r2SCAN+rVV10 predicts that the reaction H(surface) + HCl(g) → Cl(surface) + H2(g) on Ge(110), with one H on each top Ge atom, after replacing 0.7 H per nm² by Cl (1.36 nm² cell) (remark: this method missed its lab check on metals) has a mean reaction energy between zero coverage and this coverage of -0.74 eV. G0W0@ωB97X-D3(BJ)//ωB97X-D3(BJ) gives gaseous Zr(OH)3 (name: trihydroxozirconium) (remark: not checked against measurements) an ionization energy of occupied level 7, counted from the highest, degenerate levels grouped of 36.1 eV and an ionization energy of occupied level 8, counted from the highest, degenerate levels grouped of 37.2 eV. DD-r2SCAN gives Bi on Hf's site in HfSiO4 (space group I41/amd) (net spin 0 μB at charge +1 and 1 μB at charge 0) (remark: such values missed their lab check) a vertical PL energy, conduction band electron captured by the defect at q = +1 of 4.83 eV, an optical ionization energy (vertical) for electron detrapping from charge 0 of 7.12 eV, a vertical optical emission energy, defect to valence band, charge 0 before capture of 1.47 eV and a vertical valence-band-to-defect transition energy, initial charge +1 of 3.75 eV. HSE06 gives a substitutional H on an O site in amorphous indium silicon oxide (In/Si = 14/1) (Fermi level at the conduction band minimum, against ½O2 and ½H2) (remark: a learned potential made the glass; not checked against measurements) a formation energy spread (1σ) over sites at charge +1 of 0.49 eV.